Computed values

Calculations on an O-vacancy complex with 2 N in place of 2 neighboring O, near the interface between amorphous HfO2 and the amorphous SiO2 beneath it (1.2 Å into the amorphous HfO2 from interface 1) with TASK (remark: one site in one model; a nearby site is lower; a lower state of another sort isn't counted; the same calculation in HSE06 missed its lab check) yield a 0/-1 trap level above the valence band edge of amorphous HfO2 of 3.83 eV.